DFT results

[rev-vdW-DF2] ordered WSe0.25Te1.75 (space group Pm, No. 6): theoretical largest gap near EF = 0.776 eV, theoretical energy gap between occupied and unoccupied states = 0.776 eV
[PBE] K2MoO4 (space group Fd-3m), V substituting for Mo, 25% V: theoretical largest gap near EF = 3.852 eV, theoretical energy gap between occupied and unoccupied states = 0.081 eV